Computed values

| Crystal | Space group | Functional | Result |
|---|---|---|---|
| Sn2AsI | R-3m | PET-MAD-S 1.6 (machine-learned potential) | C44 24.45 GPa |
| LiAgCl2 | P4/mmm | PET-OMAD-S (machine-learned potential) | C44 9.93 GPa |
| CdMnTe2 | P-3m1 | PET-OMat-S (machine-learned potential) | C44 6.72 GPa |
| Bi5SbSe3Te3 | P3m1 | GFN1-xTB (tight binding) | C44 17.52 GPa; VRH Poisson's ratio 0.399 |
| Ge2Si3C3Sn2 | P3m1 | PET-MAD-S 1.6 (machine-learned potential) | C44 54.23 GPa; VRH Poisson's ratio 0.262 |
| CuOsO3 | R-3c | SevenNet-0 (machine-learned potential) | C44 44.12 GPa |
| Mg4ZnO5 | I4/mmm | MACE-MPA-0+D3(BJ) (machine-learned potential) | C44 123.2 GPa |
| lithium indium telluride | P3m1 | PET-OMat-S+D3(BJ) (machine-learned potential) | C44 7.22 GPa; VRH Poisson's ratio 0.337; polycrystalline longitudinal sound velocity 2.787 km/s; vt (polycrystal) 1.383 km/s; Debye temperature from elastic constants 145.9 K |
| cadmium diphosphide | I4_122 | DFT-PBEsol | C44 42.28 GPa; VRH Poisson's ratio 0.279 |
| barium tellurate | I4_1/a | MACE-MPA-0 (machine-learned potential) | C44 22.52 GPa; frequency of the highest optical mode at Γ in the computed cell 737.0 cm^-1; VRH Poisson's ratio 0.313; polycrystalline longitudinal sound velocity 4.213 km/s; vt (polycrystal) 2.197 km/s; Debye temperature from elastic constants 279.4 K |
| Li7Au2N3 | R-3m | PET-MAD-S 1.6 (machine-learned potential) | C44 25.48 GPa |
| In4SeS3 | R3m | MACE-MPA-0+D3(BJ) (machine-learned potential) | C44 12.62 GPa; frequency of the highest optical mode at Γ in the computed cell 296.3 cm^-1; VRH Poisson's ratio 0.246 |